{"formula": "the gas-phase dissociative ionization e⁻ + InCl(NMe2)2 → InCl(NMe2) + NMe2⁺ + 2 e⁻", "xc": "r²SCAN-D4//ωB97X-D3(BJ)", "remark": "not checked against measurements; a ground state's spin is unsure; the ion is taken intact, though it has a lower isomer", "thermochemical threshold E_th(0 K) [eV]": 10.45}
{"formula": "gas-phase dissociative electron attachment e⁻ + CpH → C5H5⁻ (SMILES [C]1=CCC=C1) + H", "case": "parent molecule: cyclopentadiene", "xc": "r²SCAN-D4//ωB97X-D3(BJ)", "remark": "not checked against measurements", "thermochemical threshold E_th(0 K) [eV]": 3.80}
{"formula": "gas-phase DEA reaction InCl₂(NH₂) + e⁻ → InCl(NH₂)⁻ + Cl", "xc": "PBE0-D3(BJ)//ωB97X-D3(BJ)", "remark": "not checked against measurements", "thermochemical threshold E_th(0 K) [eV]": 1.32}
{"formula": "gas-phase dissociative electron attachment e⁻ + Ru(allyl)(CO)3 → Ru(allyl)(CO)2⁻ + CO", "xc": "PBE0-D3(BJ)//ωB97X-D3(BJ)", "remark": "not checked against measurements", "thermochemical threshold E_th(0 K) [eV]": -0.44}
{"formula": "the gas-phase ion-pair formation e⁻ + Zr(OMe)3 → Zr(OMe)2⁺ + OCH3⁻ + e⁻", "xc": "B2GP-PLYP-D3(BJ)//ωB97X-D3(BJ)", "remark": "not checked against measurements", "thermochemical threshold E_th(0 K) [eV]": 9.43}
{"formula": "the gas-phase dissociative ionization e⁻ + AlF2(NH2) → AlF(NH2)⁺ + F + 2 e⁻", "xc": "PBE0-D3(BJ)//ωB97X-D3(BJ)", "remark": "not checked against measurements", "thermochemical threshold E_th(0 K) [eV]": 14.20}
{"formula": "loss of H⁻ from RuH₂Cl₂ on gas-phase electron attachment to leave neutral RuHCl₂", "xc": "r²SCAN-D4//ωB97X-D3(BJ)", "remark": "not checked against measurements", "thermochemical threshold E_th(0 K) [eV]": 1.86}
{"formula": "gas-phase dissociative electron attachment e⁻ + ZnCl(dmae) → ZnCl + dmae⁻", "case": "dmae: 2-dimethylaminoethoxo", "xc": "PBE0-D3(BJ)//ωB97X-D3(BJ)", "remark": "not checked against measurements", "thermochemical threshold E_th(0 K) [eV]": 2.40}
{"formula": "H₂O⁺ + YCl₃ + 2e⁻ fragmentation channel of gas-phase YCl₃(OH₂) under electron impact", "xc": "PBE0-D3(BJ)//ωB97X-D3(BJ)", "remark": "not checked against measurements", "thermochemical threshold E_th(0 K) [eV]": 13.55}
{"formula": "the gas-phase dissociative ionization e⁻ + Sb(CF3)2 → Sb(CF3) + CF3⁺ + 2 e⁻", "xc": "PBE0-D3(BJ)//ωB97X-D3(BJ)", "remark": "not checked against measurements", "thermochemical threshold E_th(0 K) [eV]": 11.16}
{"formula": "the gas-phase ion-pair formation e⁻ + (SiMe2OMe)2O → CH3Si(O)(CH3)OCH3⁻ + SiMe2(OMe)⁺ + e⁻", "case": "parent molecule: 1,3-dimethoxytetramethyldisiloxane", "xc": "ωB97M-V//ωB97X-D3(BJ)", "remark": "not checked against measurements", "thermochemical threshold E_th(0 K) [eV]": 8.86}
{"formula": "ion-pair production in the gas phase (e + YH₃ → YH₂⁺ + H⁻ + e)", "xc": "B2GP-PLYP-D3(BJ)//ωB97X-D3(BJ)", "remark": "not checked against measurements", "thermochemical threshold E_th(0 K) [eV]": 8.65}
{"formula": "the gas-phase dissociative electron attachment e⁻ + TeMeBr → TeMe + Br⁻", "xc": "PBE0-D3(BJ)//ωB97X-D3(BJ)", "remark": "not checked against measurements", "thermochemical threshold E_th(0 K) [eV]": -1.05}
{"formula": "loss of Cl⁻ from TaCl₃I on gas-phase electron attachment to leave neutral TaCl₂I", "xc": "B2GP-PLYP-D3(BJ)//ωB97X-D3(BJ)", "remark": "not checked against measurements; a ground state's spin is unsure", "thermochemical threshold E_th(0 K) [eV]": 1.02}
{"formula": "ion-pair production in the gas phase (e + PO₂I → POI⁺ + O⁻ + e)", "xc": "ωB97M-V//ωB97X-D3(BJ)", "remark": "not checked against measurements", "thermochemical threshold E_th(0 K) [eV]": 13.04}
{"formula": "gas-phase dissociative electron attachment e⁻ + V(O)Me → VO⁻ + CH3", "xc": "CCSD(T)//ωB97X-D3(BJ)", "remark": "not checked against measurements; some of this molecule's thresholds have a large triples correction; spin-contaminated", "thermochemical threshold E_th(0 K) [eV]": 1.17}
{"formula": "the gas-phase dissociative electron attachment e⁻ + ZnEt(vinyl) → ZnEt⁻ + C2H3", "xc": "B2GP-PLYP-D3(BJ)//ωB97X-D3(BJ)", "remark": "not checked against measurements", "thermochemical threshold E_th(0 K) [eV]": 2.65}
{"formula": "gas-phase dissociative electron attachment e⁻ + GeHMeCl → GeHMe + Cl⁻", "xc": "CCSD(T)//ωB97X-D3(BJ)", "remark": "not checked against measurements", "thermochemical threshold E_th(0 K) [eV]": -0.48}
{"formula": "gas-phase dissociative ionization e⁻ + As(vinyl)3 → As(vinyl)2⁺ + C2H3 + 2 e⁻", "xc": "PBE0-D3(BJ)//ωB97X-D3(BJ)", "remark": "not checked against measurements", "thermochemical threshold E_th(0 K) [eV]": 10.15}
{"formula": "gas-phase SiCl₃⁺ production via e⁻ + Si(SiH₃)Cl₃ → SiCl₃⁺ + SiH₃ + 2e⁻", "xc": "B2GP-PLYP-D3(BJ)//ωB97X-D3(BJ)", "remark": "not checked against measurements", "thermochemical threshold E_th(0 K) [eV]": 11.12}
{"formula": "ionizing collision of an electron with a free GaFI molecule producing GaF + I⁺ + 2e", "xc": "ωB97M-V//ωB97X-D3(BJ)", "remark": "not checked against measurements", "thermochemical threshold E_th(0 K) [eV]": 10.93}
{"formula": "gas-phase ion-pair formation e⁻ + AlCl2(NMe3) → AlCl(NMe3)⁺ + Cl⁻ + e⁻", "xc": "PBE0-D3(BJ)//ωB97X-D3(BJ)", "remark": "not checked against measurements", "thermochemical threshold E_th(0 K) [eV]": 7.09}
{"formula": "the gas-phase dissociative ionization e⁻ + SiMe2(OH) → SiMe2⁺ + OH + 2 e⁻", "xc": "B2GP-PLYP-D3(BJ)//ωB97X-D3(BJ)", "remark": "not checked against measurements", "thermochemical threshold E_th(0 K) [eV]": 11.99}
{"formula": "gas-phase dissociative ionization e⁻ + Ru(allyl)Br(CO) → RuBr(CO) + allyl⁺ + 2 e⁻", "xc": "r²SCAN-D4//ωB97X-D3(BJ)", "remark": "not checked against measurements; a ground state's spin is unsure", "thermochemical threshold E_th(0 K) [eV]": 11.65}